Calculated properties

PBEsol + defect scattering theory predicts that the N_Pt-derived rearranged defect in Pt2Si [I4/mmm, no. 139] (remark: not checked against measurements; a host atom left its site as it relaxed) has an average residual resistivity per at.% over crystal directions, dilute limit of 19.7 μΩ cm per at.%.
LAK + defect scattering theory gives an interstitial O atom paired with the Zr vacancy in ZrAl [Cmcm, no. 63] (remark: not checked against measurements; only metastable, as the same atoms are lower as a pair) an average residual resistivity per at.% over crystal directions, dilute limit of 52.4 μΩ cm per at.%.
PBEsol + defect scattering theory gives an interstitial C atom paired with a lattice vacancy in Ir [Fm-3m, no. 225] a specific residual resistivity (dilute limit) of 5.32 μΩ cm per at.%.
RPBE + defect scattering theory gives interstitial C next to a vacancy of Li in LiAl [Fd-3m] (remark: not checked against measurements; only metastable, as the same atoms are lower as a pair; another form has nearly the same energy) a specific residual resistivity (dilute limit) of 118 μΩ cm per at.%.
RPBE + defect scattering theory gives an interstitial C atom paired with the Zr vacancy in Al3Zr [I4/mmm, no. 139] (Al3Zr-type structure) (remark: not checked against measurements; another form has nearly the same energy) an average residual resistivity per at.% over crystal directions, dilute limit of 38.7 μΩ cm per at.%.
LAK + defect scattering theory gives an interstitial C atom paired with the Lu vacancy in Al3Lu [Pm-3m, no. 221] (remark: not checked against measurements) a specific residual resistivity (dilute limit) of 21.6 μΩ cm per at.%.
r2SCAN + defect scattering theory gives an added Ti atom in Al3Ti [I4/mmm] (having taken the site of one Al, which it pushed off, D022 structure) (remark: not checked against measurements; a host atom left its site as it relaxed) an average residual resistivity per at.% over crystal directions, dilute limit of 32.9 μΩ cm per at.%, a residual resistivity increase per at.% of defects along [100], dilute limit of 32.4 μΩ cm per at.% and a Δρ0,c per at.% in the dilute limit of 34.0 μΩ cm per at.%.
RPBE + defect scattering theory gives the N_Al-derived rearranged defect in Al3Ir [P63/mmc, no. 194] (initial position: Al(4f)) (remark: not checked against measurements; the lattice has imaginary phonons in one or more functionals; may not be converged with the cell's size; a host atom left its site as it relaxed; may depend on the cell's size) an average residual resistivity per at.% over crystal directions, dilute limit of 66.3 μΩ cm per at.%.
r2SCAN + defect scattering theory predicts that an interstitial N atom paired with the Al vacancy in Al3Ta [I4/mmm, no. 139] (V_Al on the 2b site, D0₂₂ type) (remark: not checked against measurements; only the initial slope, as a whole at.% may add far less; may not be converged with the cell's size; spin-orbit coupling would change it) has an average residual resistivity per at.% over crystal directions, dilute limit of 54.3 μΩ cm per at.%, a residual resistivity increase per at.% of defects along [100], dilute limit of 59.3 μΩ cm per at.% and a Δρ0,c per at.% in the dilute limit of 44.2 μΩ cm per at.%.
RPBE + defect scattering theory gives an interstitial C atom paired with the Al vacancy in Al3Li [Pm-3m, no. 221] (in a hole beside the vacant site) (remark: not checked against measurements) a specific residual resistivity (dilute limit) of 11.2 μΩ cm per at.%.
LAK + defect scattering theory gives Cl on Si's site near Si on Ti's site in TiSi2 [Fddd, no. 70] (lattice parameters ordered a < b < c) (remark: not checked against measurements) an average residual resistivity per at.% over crystal directions, dilute limit of 35.1 μΩ cm per at.%.
PBEsol + defect scattering theory predicts that an interstitial O atom paired with the Al vacancy in Al3Ni [Pnma, no. 62] (Al vacancy at Wyckoff 8d) (remark: not checked against measurements; only metastable, as the same atoms are lower as a pair; another form has nearly the same energy) has an average residual resistivity per at.% over crystal directions, dilute limit of 36.4 μΩ cm per at.%.
LAK + defect scattering theory predicts that an interstitial F atom paired with the Cu vacancy in CuAl [C2/m, no. 12] (Cu(4i) vacancy, first neighbor Al at 2.49 Å, β = 125°) (remark: not checked against measurements) has an average residual resistivity per at.% over crystal directions, dilute limit of 12.9 μΩ cm per at.%.
PBEsol + defect scattering theory gives interstitial F next to a vacancy of Sc in Al3Sc [Pm-3m] (remark: not checked against measurements) a specific residual resistivity (dilute limit) of 22.3 μΩ cm per at.%.
r2SCAN + defect scattering theory predicts that an interstitial N atom paired with the Zr vacancy in Zr4Al3 [P6/mmm, no. 191] (V_Zr at Wyckoff 2d) (remark: not checked against measurements; probably only metastable against splitting into two defects) has an average residual resistivity per at.% over crystal directions, dilute limit of 62.3 μΩ cm per at.%, a residual resistivity increase per at.% of defects along [100], dilute limit of 77.1 μΩ cm per at.% and a Δρ0,c per at.% in the dilute limit of 32.9 μΩ cm per at.%.
PBEsol + defect scattering theory gives an interstitial O atom paired with the Al vacancy in Al6Re [Cmcm, no. 63] (vacancy on the 8g Al site, in a hole beside the vacant site) (remark: not checked against measurements; only the initial slope, as a whole at.% may add far less) an average residual resistivity per at.% over crystal directions, dilute limit of 65.9 μΩ cm per at.%.